First-principles data

CuInGeSe4 [I-4] by the study of doping limits (r²SCAN+rVV10, against HSE06's band edges) => n-type doping limit below the conduction-band bottom 0.70 eV, p-type doping limit above the valence-band top 0.20 eV
AgGaTe2 [I-42d] by r²SCAN+rVV10 => formation energy -0.30 eV/atom; vs experimental value: formation enthalpy = -140.2 kJ/mol
CuAl3P2Se2 [P-4m2] by HSE => formation energy -0.77 eV/atom
(010) Y7Rh2Te2 surface [Imm2] by r²SCAN => surface energy 0.86 J/m2
BaNd2S4 [Pnma], P_S by the study of a defect (r²SCAN+rVV10, against HSE06's band edges) => defect's formation energy in mid-gap, under the growth that favours it 1.31 eV
Sb2OS2 [P4/nmm] by the single-layer tool (HSE06, on r²SCAN+rVV10's structure) => band gap of a free layer in HSE06 0.62 eV
Mg8V5O16 [P-1] by r²SCAN+U => bulk modulus 150 GPa
Bi7ScSb8O32 [C2] by r²SCAN => density 7.85 g/cm³, energy above competing phases 24 meV/atom, cohesive energy 4.32 eV/atom
RuIr2 [P-3m1] by r²SCAN => formation energy -0.02 eV/atom
MnB2O4 [Pbcn] by r²SCAN+U => computed band gap 4.10 eV
InGa7Al24N32 [Cm] by r²SCANh => computed band gap with spin-orbit coupling 4.71 eV, density 4.12 g/cm³, energy above competing phases 14 meV/atom
InTaS2 [P-6m2] by r²SCAN+rVV10 => bulk modulus 63 GPa
Hf3Pd2PtGa3 [P-6] by r²SCAN => formation energy -0.86 eV/atom
In2BiSe [P4/mmm] by r²SCAN+rVV10 => volume 27.5 Å³/atom
orthorhombic CaGeO3 perovskite by G0W0 with the Bethe-Salpeter equation (from r²SCAN) (remark: estimated for the indirect exciton, with the direct one at 4.27 eV) => computed optical gap by G0W0 and the Bethe-Salpeter equation 4.21 eV
ThFeCo4Si3 [P4/mmm] by r²SCAN => shear modulus 114 GPa, Young's modulus 283 GPa